DFT results

Compound & Space group & Method & Remark & Magnetic moment [μB/atom] \\
\hline
IrMnTe & F-43m & r2SCAN & - & 1.34 \\
NaSbTe2 & C2/c & r²SCAN+rVV10 & - & 0.00 \\
Ta3CdBaTl3O14 & R-3m & r²SCAN+rVV10 & - & 0.00 \\
NiSr4O6 & R-3c & r2SCAN & - & 0.00 \\
AgNa2As & Cmme & r²SCAN+rVV10 & - & 0.00 \\
ReHfCsN4 & P6_3 & r²SCAN+rVV10 & - & 0.00 \\
Hf2Hg2B3 & P-3m1 & r²SCAN+rVV10 & - & 0.00 \\
CuNd2CsSe4 & P2/m & HSE06 & 4f moments left out & 0.00 \\